Computed values

With r2SCAN+rVV10, we obtain for a thin (100)-oriented layer of CoAl₆ (film thickness ~9 Å, {310}-oriented with respect to the parent cubic axes, Fe in place of the outermost Al) (remark: doubtful) a net magnetization of 0.25 Bohr magnetons per atom.
Calculations on SbBr3 (R-3) with PBE0@PBE yield a calculated electronic band gap of 4.08 eV.
Calculations on a Zr_Nb center in NbP (I4₁md) (1 of 18 replaced) with r2SCAN+SOC (remark: doubtful: it includes the strain energy of another functional's geometry) yield a ΔE_sub of -0.31 eV.
With rev-vdW-DF2, we obtain for a 2D sheet of Hf₂VS₃Te₃ (Cm) (2 ML) (remark: doubtful) a mean NN distance of 2.564 Å, a distance between the outermost atomic planes of 9.690 Å and a mean interlayer distance of 6.353 Å.
With PBE0@PBE, we obtain for a 2D sheet of CdI2-type HfSe₂ (3 ML) a conduction band minimum below the vacuum level of 4.44 eV.
Calculations on Nb₂SeS₃Br₄ (Cm) with r2SCAN+D3(BJ) yield a volume of 24.6 Å^3/atom.
Calculations on β-Ga2O3 (C2/m) with rSCAN yield a calculated direct band gap of 2.601 eV. In experiments on it, the smallest direct gap is 4.9 eV (β, ARPES).
Calculations on In6AlBN2P6 (Imm2) with PET-OMAD-S (machine-learned potential) yield a formation energy per atom of -0.11 eV per atom.
With PBE, we obtain for NaTl-type LiZn (1 1 1) (14.0 Å slab) an electron work function of 4.00 eV.
With PBEsol, we obtain for ilmenite NiTiO3 (R-3) (remark: not the ground state) a calculated largest eigenvalue gap in the neighborhood of the Fermi level of 0.861 eV and a calculated gap between the highest occupied and lowest unoccupied levels of 0.861 eV.
With r²SCAN, we obtain for the (010) surface of Ta2CSe (Imm2) (4.8 Å film) a density of states within about 0.2 eV of the Fermi energy of 0.670 states/eV per atom.
Calculations on Al₃PAs₂ (11-20) (P3m1) (8.0 Å slab) with PBE+D3 yield a calculated electronic band gap of 1.24 eV.